First-principles data

| Formula | Symmetry | Case | Functional | Remark | Surface energy per unit area [J/m2] |
|---|---|---|---|---|---|
| HgNaPS4 | I-4, No. 82 | (100) surface plane, d_slab = 12.7 Å | DFT-PBEsol | doubtful: the cells may differ in a second way, such as a distortion that only some of them made, so their differences needn't come from the stated change | 0.08 |